Nb2MoB6 (space group P6/mmm, No. 191)
functional: r²SCAN
volume per atom: 9.1 Å³/atom

Ti2AgGa3 (space group Imm2, No. 44)
functional: r²SCAN
average Bader volume of Ti: 11.9 Å³
average Bader volume of Ag: 19.5 Å³
average Bader volume of Ga: 17.3 Å³

NiMn2Se4 (space group C2/m)
functional: r²SCAN
G: 30.5 GPa
Young modulus: 79.3 GPa
Poisson's ratio ν: 0.30
calculated density: 6.04 g/cc
bulk modulus: 65.8 GPa
universal anisotropy index (5G_V/GR + KV/KR − 6): 0.07

LaInBi3 (space group P21/m, No. 11)
functional: r2SCAN+rVV10
absorption cross section per unit volume of a small sphere in water from 400 to 700 nm: 12 μm²/μm³
absorption cross section per unit volume of a small sphere in water from 700 to 1350 nm: 3.9 μm²/μm³